DFT (r2SCAN) run on Sr2MgMoO6 [P21/c] finished: Bader volume averaged over Sr sites = 15.8 Å^3, Bader volume averaged over Mg sites = 4.4 Å^3, Bader volume averaged over Mo sites = 8.2 Å^3, Bader volume averaged over O sites = 13.2 Å^3
r2SCAN + SOC run on Ba2PoO5 [C2/c, monoclinic] finished: spin-splitting energy ΔE (VB) = 0.00 meV, valence-band spin-splitting coefficient α = 0.00 eV Å, magnitude of the conduction-band spin splitting = 0.00 meV, conduction-band spin-splitting constant α = 0.00 eV Å
r2SCAN+rVV10 run on CsK2AgS2 [Pnnm, orthorhombic] finished: Cs-site V_zz = 5.35 ×10²¹ V/m², EFG asymmetry parameter η at the Cs site = 0.08, Cs quadrupolar coupling magnitude = 0.444 MHz, highest Cs NQR frequency = 0.095 MHz, K-site V_zz = -1.04 ×10²¹ V/m², EFG asymmetry parameter η at the K site = 0.47
DFT (r2SCAN) run on Y2Zn2Sn [Cmmm, orthorhombic] finished: K_0 = 71 GPa
DFT (r2SCAN) run on TaFe2B2 [I4/mmm, tetragonal] finished: elastic constant C11 = 375 GPa, elastic constant C12 = 257 GPa, elastic constant C13 = 107 GPa, elastic constant C33 = 491 GPa, elastic constant C44 = 176 GPa, elastic constant C66 = 256 GPa
DFT (r2SCAN) run on V2CrRh [P4/mmm, tetragonal] finished: elastic constant C11 = 293 GPa, elastic constant C12 = 92.8 GPa, elastic constant C13 = 91.7 GPa, elastic constant C33 = 279 GPa, elastic constant C44 = 91.2 GPa, elastic constant C66 = 71.7 GPa
r2SCAN+rVV10 run on LiIn3Cl4 [Pmn21] finished: Bader volume averaged over Li sites = 3.6 Å^3, Bader volume averaged over In sites = 28.3 Å^3, Bader volume averaged over Cl sites = 30.4 Å^3
DFT (r2SCAN) run on Y2NiIn3 [Pmm2, orthorhombic] finished: nearest-neighbour bond length d(Ni–In) = 2.60 Å, In–In nearest-neighbor distance = 2.82 Å, nearest-neighbour bond length d(Y–Ni) = 2.97 Å, nearest-neighbour bond length d(Y–In) = 3.06 Å
r2SCAN+U run on Rb7GdFe6O2(PO4)8 [P-1] finished: mean net atomic charge of Rb from Bader analysis = 0.90 e, mean net atomic charge of Gd from Bader analysis = 2.30 e, mean net atomic charge of Fe from Bader analysis = 1.98 e, mean net atomic charge of P from Bader analysis = 3.88 e, mean net atomic charge of O from Bader analysis = -1.51 e
DFT (r2SCAN) run on MgPtPuO6 [P-31c, trigonal] finished: ΔE_f = -2.00 eV atom⁻¹
r2SCAN+rVV10 run on K2CuVSe4 [Fddd, orthorhombic] finished: ΔE_f = -1.04 eV atom⁻¹
DFT (r2SCAN) run on LaScPd [P4/nmm, tetragonal] finished: nearest-neighbour bond length d(Sc–Pd) = 2.73 Å, nearest-neighbour bond length d(La–Pd) = 2.81 Å
DFT (r2SCAN) run on Fe12As5 [R32, rhombohedral] finished: DOS(E_F) = 0.45 per eV per atom
DFT (r2SCAN) run on YRe2 [P63/mmc, hexagonal] finished: number of 4d electrons per yttrium atom in filled states = 2.2, occupied Y 4d band center relative to the Fermi level = -2.29 eV, number of 5d electrons per rhenium atom in filled states = 5.9, occupied Re 5d band center relative to the Fermi level = -2.73 eV
DFT (r2SCAN) run on ScNbPd14 [P4/mmm, tetragonal] finished: Nb quadrupolar coupling magnitude = 19.0 MHz, highest Nb NQR frequency = 3.17 MHz
DFT (r2SCAN) run on Sr3Ni4In4 [I-43m, cubic] finished: Im ε_inter at ħω = 3 eV = 8.5, Im ε_inter at ħω = 5 eV = 4.6
r2SCAN+rVV10 run on RbAg2AuSe2 [Pnnm, orthorhombic] finished: nearest-neighbour bond length d(Au–Se) = 2.46 Å, nearest-neighbour bond length d(Ag–Se) = 2.62 Å, nearest-neighbour bond length d(Rb–Se) = 3.42 Å
DFT (r2SCAN) run on TaRhGe [P-6m2, hexagonal] finished: atomic volume = 15.2 Å³ per atom
DFT (r2SCAN) run on RhO [P42/mmc, tetragonal] finished: net magnetization = 0.081 T, spin polarisation at the Fermi level = -6 %
DFT (r2SCAN) run on Mg2ZnGa3 [Cm, monoclinic] finished: plasma energy = 5.61 eV, rms electron group velocity at E_F = 10.5 ×10⁵ m/s, ρλ = 17.2 ×10⁻¹⁶ Ω m², minimum unscreened plasma frequency = 4.76 eV, maximum Drude plasma frequency = 6.16 eV, ρλ along the most favorable axis = 14.1 ×10⁻¹⁶ Ω m²
DFT (r2SCAN) run on La4RhSn [C2/c, monoclinic] finished: color coordinate L* = 78, color coordinate a* = 1, colour coordinate b* = 4, C*_ab = 4
DFT (r2SCAN) run on HfZrRh [P4/mmm, tetragonal] finished: Zr quadrupolar coupling magnitude = 12.0 MHz, highest Zr NQR frequency = 3.61 MHz
r2SCAN+rVV10 run on Ca2La3Sb3 [P63/mcm, hexagonal] finished: net magnetization = 0.076 T, spin polarisation at the Fermi level = 40 %
DFT (r2SCAN) run on LaZrRh [P4/nmm, tetragonal] finished: La-site V_zz = 4.46 ×10²¹ V/m², EFG asymmetry parameter η at the La site = 0.00, La quadrupolar coupling magnitude = 22.2 MHz, highest La NQR frequency = 4.76 MHz, Zr-site V_zz = 6.11 ×10²¹ V/m², EFG asymmetry parameter η at the Zr site = 0.00